Computed values

We ran PBEsol at r2SCAN's lattice on a nearest-neighbor Ga(Zr)–C(O) pair in monoclinic zirconia in P2₁/c (charge +2, at a 3-fold site of O, C1 symmetry, local vibrational mode: the highest of 2) (remark: its lab check passed, but had no case like this) and found that its harmonic wavenumber is 1205 cm-1.

When the band of the Ge-H stretch of GeH bonded to B and two Ge (one mode per cell) at the reacting site after the step BH3(g) → BH2* + H* (at the two atoms of one dimer (bare Ge and bare Ge)) on clean 2×1-reconstructed Ge(001) surface (A_cell = 2.6 nm²) is calculated with r2SCAN+rVV10 (remark: other bonds also changed, which the equation doesn't show; the product may have lower forms), the harmonic wavenumber is 1993 cm-1, the anharmonic wavenumber (Morse estimate) is 1907 cm-1 and the harmonic wavenumber with D in place of H is 1419 cm-1.

We ran GGA-PBEsol on the band of the Si-O stretch of O bonded to Mo and Si (mixed with the Mo-O stretch of O bonded to Mo and Si; rock of CH3 bonded to C; one mode per cell) at the reacting site after the step O-MoCl4* + AlEt3 → O-MoEtCl3* + AlEt2Cl (earlier: MoCl5 binds at O-H and loses Cl as HCl) on α-cristobalite SiO₂(101) with a single-silanol density of 4.9 nm⁻² (A_cell = 1.6 nm²) (remark: such values missed their lab check in r2SCAN+rVV10; another conformer than in r2SCAN+rVV10; the product may have lower forms) and found that its harmonic wavenumber is 938 cm-1.

We ran rev-vdW-DF2 on the band of the rock of CH3 bonded to C (the 2nd highest in wavenumber of 5 such; 2 modes per cell) at the reacting site after the step SiH3(NiPr2) → SiH3* + NiPr2* on clean Ru(0001) (A_cell = 1.0 nm²) (remark: such values missed their lab check in r2SCAN+rVV10; the product may have lower forms) and found that its harmonic wavenumber (intensity-weighted mean) is 1100 cm-1.

When the band of the twist of CH2 bonded to C and N (mixed with the wag of CH2 bonded to C and N; 3 modes per cell) at the reacting site after the step N-H* + Hf(NEtMe)4 → N-Hf(NEtMe)3* + HNEtMe on Si(100)-(2×1) surface made up of H–Si–Si–NH₂ dimers with all NH₂ groups on one side of the row (A_cell = 1.2 nm²) is calculated with r2SCAN+rVV10 (remark: the product may have lower forms), the harmonic wavenumber (intensity-weighted mean) is 1325 cm-1.

When the point defect Na(Ga) in wurtzite gallium nitride in P6₃mc (charge +1, C3v symmetry, local vibrational mode: the 3rd highest of 3, mostly of atoms other than the defect's Na, in a phonon gap) is calculated with r²SCAN (remark: its lab check passed, but had no case like this; the ground state's spin is unsure), the harmonic wavenumber is 456 cm-1 and the harmonic wavenumber (¹⁵N in place of ¹⁴N at an N 2.24 Å from the defect's Na) is 445 cm-1.

When Be on Ga's site next to interstitial Li in β-Ga2O3 in C2/m (charge 0, at a 4-fold site of Ga, Cs symmetry, local vibrational mode: the 2nd highest of 2, shared by the defect's Li and Be) is calculated with HSE06 at r2SCAN's lattice (remark: its lab check passed, but had no case like this), the harmonic wavenumber is 904 cm-1.

When a nearest-neighbor Oᵢ–B(Si) pair in zinc-blende Si₀.₅Ge₀.₅ (an ordered alloy, charge -1, C1 but nearly Cs symmetry, local vibrational mode: the 5th highest of 6, mainly a stretch of Ge-O) is calculated with r²SCAN (remark: the structure may be metastable in r2SCAN), the harmonic wavenumber is 480 cm-1, the harmonic wavenumber (¹⁸O in place of ¹⁶O at the defect's O) is 473 cm-1 and the harmonic wavenumber (³⁰Si in place of ²⁸Si at a Si 1.60 Å from the defect's O) is 472 cm-1.

We ran PBEsol at r2SCAN's lattice on a nearest-neighbor Sn(In)–C(O) pair in bixbyite indium oxide in Ia3̄ (charge 0, C1 symmetry, local vibrational mode: the only one) (remark: its lab check passed, but had no case like this) and found that its harmonic wavenumber is 713 cm-1.

When the band of the O-H stretch of hydrogen-bonded OH bonded to two Hf (one mode per cell) at the reacting site before the step N-H* + SiMe3(NMe2) → N-SiMe3* + HNMe2 on aminated monoclinic HfO2(001), with 3.8 bridging NH2 and 3.8 bridging OH per nm² (1.1 nm² cell) is calculated with GGA-PBEsol (remark: such values missed their lab check in r2SCAN+rVV10), the harmonic wavenumber is 2805 cm-1.

We ran rev-vdW-DF2 on the band of the rock of CH3 bonded to two Rh (the higher in wavenumber of 2 such; one mode per cell) at the reacting site before the step Me* + H* → CH4 (earlier: CH4 dissociates at a bond to H) on clean Rh(111) (A_cell = 1.0 nm²) (remark: such values missed their lab check in r2SCAN+rVV10) and found that its harmonic wavenumber is 681 cm-1.

When a nearest-neighbor Hᵢ–V(La) pair in hexagonal lanthanum oxide (charge -2, C1 but nearly Cs symmetry, local vibrational mode: the 2nd highest of 3, a bend or wag of H across its bond to O) is calculated with PBEsol at r2SCAN's lattice, the harmonic wavenumber is 600 cm-1.

We ran RPBE at r2SCAN's lattice on a nearest-neighbor N(O)–Ga(Sn) pair in rutile tin dioxide in P4₂/mnm (charge +4, C1 symmetry, local vibrational mode: the highest of 4 found about its light atoms) (remark: its lab check passed, but had no case like this) and found that its harmonic wavenumber is 1226 cm-1.

We ran r2SCAN+rVV10 on the band of the antisymmetric Hf-Cl stretch of Cl bonded to Hf (2 modes per cell) at the reacting site after the step O-H* + HfCl4 → O-HfCl3* + HCl on β-Si₃N₄(0001) covered with OH (6.0 nm⁻²) and NH (6.0 nm⁻²) (A_cell = 1.5 nm²) (remark: such values missed their lab check in r2SCAN+rVV10; the product may have lower forms; less sure, as it couples to atoms that were held) and found that its harmonic wavenumber (intensity-weighted mean) is 395 cm-1 and its harmonic wavenumber with D in place of H is 397 cm-1.

We ran r²SCAN on a nearest-neighbor Si(In)–O(P) pair in zinc-blende indium phosphide in F4̄3m (charge 0, Cs symmetry, local vibrational mode: the 6th highest of 8, in a phonon gap) (remark: its lab check passed, but had no case like this) and found that its harmonic wavenumber is 251 cm-1, its harmonic wavenumber (¹⁸O in place of ¹⁶O at the defect's O) is 247 cm-1 and its harmonic wavenumber (³⁰Si in place of ²⁸Si at the defect's Si) is 250 cm-1.

We ran RPBE at r2SCAN's lattice on a nearest-neighbor Nᵢ–Sc(Al) pair in 2H-aluminum nitride (charge -1, Cs symmetry, local vibrational mode: the highest of 2) and found that its harmonic wavenumber is 1106 cm-1.

We ran r2SCAN+rVV10 on the band of the Ga-O stretch of OH bonded to Ga (one mode per cell) at the reacting site before the step O-H* + O-Si(SiCl3)Cl2* → (O)2Si(SiCl3)Cl* + HCl (earlier: Si2Cl6 binds at O-H and loses Cl as HCl; SiCl3 = trichlorosilyl) on amorphous InGaZnO4 with 6.9 OH per nm² (1.2 nm² cell) (remark: such values missed their lab check in r2SCAN+rVV10; one small patch, and a learned potential made the glass) and found that its harmonic wavenumber is 632 cm-1 and its harmonic wavenumber with D in place of H is 599 cm-1.

When C on Si's site next to P on Si's site in 3C-SiC in F-43m (3C polytype, charge +1, Cs symmetry, local vibrational mode: the 3rd highest of 6, mostly of atoms other than the defect's C and P, in a phonon gap) is calculated with PBEsol at r2SCAN's lattice (remark: its lab check passed, but had no case like this), the harmonic wavenumber is 713 cm-1.

When the band of the antisymmetric Pt-C stretch of CH bonded to two C and Pt (mixed with the skeletal bend at CH bonded to two C and Pt; one mode per cell) at the reacting site after the step Pt(MeCp)Me3 → C9H15Pt* + H* (Pt(MeCp)Me3 dissociates at a C-H bond of the ring's methyl) on Ir(111), with a quarter layer of O in fcc hollows (2×2) (1.0 nm² cell) is calculated with rev-vdW-DF2 (remark: such values missed their lab check in r2SCAN+rVV10; the product may have lower forms), the harmonic wavenumber is 291 cm-1.

We ran rev-vdW-DF2 on the band of the bend of OH bonded to two Al (mixed with the rock of CH3 bonded to Si; the 3rd highest in wavenumber of 3 such; 3 modes per cell) at the reacting site before the step O-SiMe3* + AlMe3 → O-AlMe2* + SiMe4 (earlier: SiMe3(NMe2) binds at O-H and loses NMe2 as HNMe2) on hydroxyl-covered (0001) face of alpha-Al₂O₃ with 15.3 bridged OH groups/nm² (A_cell = 1.4 nm²) (remark: such values missed their lab check in r2SCAN+rVV10) and found that its harmonic wavenumber (intensity-weighted mean) is 814 cm-1.

When a nearest-neighbor Hᵢ–S(C) pair in diamond (carbon) (charge -1, Cs symmetry, local vibrational mode: the 2nd highest of 3, a bend or wag of H across its bond to S) is calculated with RPBE at r2SCAN's lattice, the harmonic wavenumber is 1959 cm-1.

When a nearest-neighbor N(S)–F(S) pair in 2H-molybdenum disulfide in P6₃/mmc (2H polytype, at the measured lattice, charge -1, Cs symmetry, local vibrational mode: the highest of 5) is calculated with HSE, the harmonic wavenumber is 596 cm-1.

We ran GGA-PBEsol on the band of the rock of NH2 bonded to Mo and N (mixed with the twist of NH2 bonded to Mo and N; bend of NH bonded to two Mo and N; one mode per cell) at the reacting site after the step N2H4 → NHNH2* + H* (N2H4 dissociates at a bond to H) on clean Mo(110) (A_cell = 1.1 nm²) (remark: such values missed their lab check in r2SCAN+rVV10; the product may have lower forms) and found that its harmonic wavenumber is 550 cm-1.

When a nearest-neighbor Hᵢ–Hᵢ pair in C-type yttrium oxide (charge 0, C1 symmetry, local vibrational mode: the 2nd highest of 6) is calculated with r²SCAN (remark: the structure may be metastable in r2SCAN), the harmonic wavenumber is 1233 cm-1 and the harmonic wavenumber (D in place of H at both of the defect's H) is 881 cm-1.

When the band of the bend of CH bonded to two C and two Ta (the 2nd highest in wavenumber of 9 such; 2 modes per cell) at the reacting site after the step RuCp2 → Ru(C5H5)* + C5H5* on bare Ta(110) (1.2 nm² cell) is calculated with rev-vdW-DF2 (remark: such values missed their lab check in r2SCAN+rVV10; the product may have lower forms), the harmonic wavenumber (intensity-weighted mean) is 1206 cm-1.

We ran HSE06 at r2SCAN's lattice on a nearest-neighbor Hᵢ–C(As) pair in zinc-blende aluminum arsenide (charge -2, C2v symmetry, local vibrational mode: the 3rd highest of 14, a bend or wag of H across its bonds to Al and Al) and found that its harmonic wavenumber (64-site cell, one k-point) is 807 cm-1.